Simulation summary

We ran DD-r2SCANH with spin-orbit coupling on Cs2I2O3 (space group R3m, No. 160) and found that its calculated band gap Eg is 5.90 eV.
We ran evGW0 on NaScO2 (space group P63/mmc) and found that its calculated band gap Eg is 7.25 eV.
We ran r2SCAN+rVV10 on La2IrGe2 (lanthanum iridium germanide) (space group Cmcm, No. 63) and found that its calculated band gap Eg is 0.00 eV.
When AcGaO3 (actinium gallium oxide) (space group R-3c, No. 167) (nonmagnetic calculation) is calculated with r²SCAN, the calculated band gap Eg is 3.85 eV.